Calculated properties

Within rSCAN, BNO4 (I-4) is found to have an average volume per atom of 8.0 Å³/atom. Ga3AlAs4 (gallium aluminum arsenide) (#115) (biaxial ε∥ = +2%, (001) plane) was studied in r2SCAN+D3(BJ), where its average volume per atom equals 22.9 Å³/atom.